At the r2SCAN+rVV10 level, antipolar Pbca-Hf₀.₅Zr₀.₅O₂ with 6.25% of the host cations replaced by silicon (coherent with the (111) plane of the polar phase at -3% biaxial strain, in its own most stable orientation, one SQS supercell (Hf₁₅Zr₁₅Si₂O₆₄)) shows an effective coordination number of Si of 5.1, a mean bond length of Si of 1.792 Å, an effective coordination number of Hf of 6.7, a mean bond length of Hf of 2.114 Å, an effective coordination number of Zr of 6.7 and a mean bond length of Zr of 2.125 Å.
At the r2SCAN+rVV10 level, polar orthorhombic ZrO₂ (space group 29) with a cation-site Si fraction of 6.25% (coherent with the (111) plane of the polar phase at +1% biaxial strain, in its own most stable orientation, one SQS supercell (Zr₃₀Si₂O₆₄)) (remark: the best-oriented polar phase is strongly distorted) shows an effective coordination number of Si of 4.5, a mean bond length of Si of 1.718 Å, an effective coordination number of Zr of 6.4, a mean bond length of Zr of 2.134 Å, an effective coordination number of O of 3.0 and a mean bond length of O of 2.083 Å.
At the r2SCAN+rVV10 level, a (100)-oriented TiO₂/SiO₂ superlattice in the rutile structure (1 and 1 cation planes in turn, stress-free, space group Cmmm) (remark: not checked against measurements) shows an effective coordination number of Si of 6, a largest displacement of Si from its ideal site of 0.00 Å and a largest displacement of O from its ideal site of 0.10 Å.
At the r2SCAN+rVV10 level, tetragonal (P42/nmc) HfO2 with Si on 6.25% of the cation sites (clamped to the polar phase's (001) plane at -2% biaxial strain, in its own lowest orientation, one quasi-random Hf30Si2O64 cell) (remark: the tetragonal cell is distorted, and is tetragonal only on average) shows an effective coordination number of Si of 4.0, a mean bond length of Si of 1.663 Å, an effective coordination number of Hf of 6.4, a mean bond length of Hf of 2.115 Å, an effective coordination number of O of 3.0 and a mean bond length of O of 2.060 Å.
According to r2SCAN+rVV10, antipolar orthorhombic (Pbca) Hf0.5Zr0.5O2 with Si on 6.25% of the cation sites and uncompensated vacancies on 3.12% of the O sites (stress-free, one quasi-random Hf15Zr15Si2O62 cell) has an effective coordination number of Si of 3.7, a mean bond length of Si of 1.764 Å, an effective coordination number of Hf of 6.7, a mean bond length of Hf of 2.129 Å, an effective coordination number of Zr of 6.4 and a mean bond length of Zr of 2.139 Å.